Computed values

DFT (LDA) predicts that epsilon-indium monoselenide (+1.5% uniaxial strain parallel to [11-20]) has a lowest optical phonon at the zone centre (negative if imaginary) of 17.99 cm⁻¹.
DFT-r2SCAN predicts that K<sub>4</sub>Pd<sub>2</sub>Se<sub>3</sub>Te in #8 (remark: doubtful) has a mean electron mass of 0.50 electron masses.